CsNaHg2Br6 (R-3) by r²SCAN+rVV10 shifted to the HSE06 gap => optical absorption edge at 1 μm⁻¹ (direct transitions only) 3.76 eV, calculated absorption onset relative to the band gap 0.49 eV, optical absorption edge at 10 μm⁻¹ (direct transitions only) 4.04 eV, absorption coefficient at 589 nm from direct transitions 0.00 per μm, ideal solar cell efficiency for a 0.5 μm thick absorber with direct absorption only 0.7 %
Li2Mn3I8 (R-3m, no. 166) by r²SCAN+U+rVV10 shifted to the HSE06 gap => optical absorption edge at 1 μm⁻¹ (direct transitions only) 3.89 eV, calculated absorption onset relative to the band gap 0.40 eV, optical absorption edge at 10 μm⁻¹ (direct transitions only) 4.41 eV, absorption coefficient at 589 nm from direct transitions 0.00 per μm, ideal solar cell efficiency for a 0.5 μm thick absorber with direct absorption only 0.2 %